[HSE06 on r2SCAN geometries] amorphous indium-gallium oxide (2:1 In:Ga), O atom (bonded to 2 In and 1 Ga; 2.62 Å from the defect) at an O vacancy (charge +2; the missing O was bonded to 2 In and 2 Ga; nearest metals Ga at 2.2 Å, In at 2.6 Å, In at 2.7 Å, Ga at 2.7 Å and Ga at 3.4 Å) (remark: such values missed their lab check; a learned potential made the glass): ¹⁷O quadrupole coupling constant (C_Q) = 6.00 MHz
[LAK on r2SCAN geometries] low-density amorphous InGaZnO₄ (4.75 g/cm³), O atom (bonded to 1 In, 1 Ga and 1 Zn; 2.67 Å from the defect) at an O vacancy (charge 0; the missing O was bonded to 1 In and 2 Ga; nearest metals Ga at 1.5 Å, In at 1.9 Å, Ga at 2.7 Å, Zn at 3.2 Å and Zn at 3.3 Å) (remark: such values missed their lab check; a learned potential made the glass): ¹⁷O quadrupole coupling constant (C_Q) = 3.34 MHz
[r²SCAN] amorphous In-Ga-Zn oxide (In:Ga:Zn = 1:3:2), O atom (bonded to 1 In and 2 Zn; 3.05 Å from the defect) at an O vacancy (charge +2; the missing O was bonded to 1 In, 1 Ga and 1 Zn; nearest metals Zn at 2.4 Å, In at 2.9 Å, Ga at 3.2 Å, Ga at 3.3 Å and Ga at 3.4 Å) (remark: such values missed their lab check; a learned potential made the glass): ¹⁷O quadrupole coupling constant (C_Q) = 4.40 MHz, asymmetry parameter of the nuclear quadrupole interaction = 0.77
[HSE06 on r2SCAN geometries] a-Ga₂O₃, O atom (bonded to 3 Ga; 3.10 Å from the defect) at an O vacancy (charge 0; the missing O was bonded to 3 Ga; nearest metals Ga at 1.5 Å, Ga at 1.6 Å, Ga at 2.2 Å, Ga at 3.4 Å and Ga at 3.5 Å) (remark: such values missed their lab check; a learned potential made the glass): ¹⁷O quadrupole coupling constant (C_Q) = 5.72 MHz
[LAK on r2SCAN geometries] amorphous indium gallium zinc oxide with an atomic ratio of In:Ga:Zn = 4:2:3, O atom (bonded to 2 In and 1 Ga; 2.91 Å from the defect) at an O vacancy holding two H (charge +2; as one H on metal and a hydroxyl; the missing O was bonded to 3 In; nearest metals In at 2.0 Å, In at 2.2 Å, In at 2.2 Å, Ga at 3.0 Å and Zn at 3.1 Å) (remark: such values missed their lab check; a learned potential made the glass): ¹⁷O quadrupole coupling constant (C_Q) = 4.19 MHz
[HSE06 on r2SCAN geometries] amorphous indium gallium zinc oxide with an atomic ratio of In:Ga:Zn = 2:3:1, O atom (bonded to 2 Ga and 1 Zn; 2.70 Å from the defect) at an O vacancy holding two H (charge +2; as one H on metal and a hydroxyl; the missing O was bonded to 1 In and 2 Ga; nearest metals Ga at 2.0 Å, In at 2.0 Å, Ga at 2.5 Å, Zn at 3.5 Å and Ga at 3.5 Å) (remark: such values missed their lab check; a learned potential made the glass): ¹⁷O quadrupole coupling constant (C_Q) = 5.02 MHz
[r²SCAN] amorphous indium-gallium oxide (1:2 In:Ga), O atom (bonded to 3 Ga; to 1 In and 3 Ga without the defect; 2.65 Å from the defect) at an O vacancy (charge 0; the missing O was bonded to 1 In and 3 Ga; nearest metals In at 1.8 Å, Ga at 1.9 Å, Ga at 2.3 Å, Ga at 2.3 Å and Ga at 3.2 Å) (remark: such values missed their lab check; a learned potential made the glass): ¹⁷O quadrupole coupling constant (C_Q) = 4.41 MHz, asymmetry parameter of the nuclear quadrupole interaction = 0.53
[r2SCAN with semicore states] amorphous indium gallium zinc oxide with an atomic ratio of In:Ga:Zn = 1:4:1, O atom (bonded to 1 In and 2 Ga at 1.83 to 2.06 Å), defect-free, quenched sample 1 (remark: such values missed their lab check; a learned potential made the glass; the sign means little, as η is near 1): ¹⁷O quadrupole coupling constant (C_Q) = 4.46 MHz
[r²SCAN] amorphous indium-zinc oxide (2:1 In:Zn), O atom (bonded to 2 In and 2 Zn; 3.85 Å from the defect) at an O vacancy holding one H (charge -1; as H on metal; the missing O was bonded to 3 In and 1 Zn; nearest metals Zn at 1.8 Å, In at 1.8 Å, In at 2.2 Å, Zn at 2.9 Å and In at 3.2 Å) (remark: such values missed their lab check; a learned potential made the glass; it may ionize in a larger cell; metals trap two of the electrons, and in HSE06 such forms are almost never as stable as charge +1): ¹⁷O quadrupole coupling constant (C_Q) = 2.27 MHz, asymmetry parameter of the nuclear quadrupole interaction = 0.72
[LAK on r2SCAN geometries] amorphous indium gallium zinc oxide with an atomic ratio of In:Ga:Zn = 3:1:1, O atom (bonded to 3 In and 1 Ga at 1.99 to 2.28 Å), defect-free, quenched sample 2 (remark: such values missed their lab check; a learned potential made the glass): ¹⁷O quadrupole coupling constant (C_Q) = 1.87 MHz
[r²SCAN] amorphous indium gallium zinc oxide with an atomic ratio of In:Ga:Zn = 1:3:6, O atom (bonded to 1 In, 1 Ga and 1 Zn at 1.82 to 2.03 Å), defect-free, quenched sample 4 (remark: such values missed their lab check; a learned potential made the glass): ¹⁷O quadrupole coupling constant (C_Q) = 6.22 MHz, asymmetry parameter of the nuclear quadrupole interaction = 0.39
[HSE06 on r2SCAN geometries] amorphous indium gallium zinc oxide with an atomic ratio of In:Ga:Zn = 4:1:1, O atom (bonded to 3 In; 2.50 Å from the defect) at interstitial H (charge -1; as a hydroxyl; nearest metals In at 2.5 Å, Zn at 2.6 Å, In at 2.7 Å, In at 2.7 Å and In at 3.0 Å) (remark: such values missed their lab check; a learned potential made the glass; it may ionize in a larger cell; metals trap two of the electrons, and in HSE06 such forms are almost never as stable as charge +1): ¹⁷O quadrupole coupling constant (C_Q) = 3.98 MHz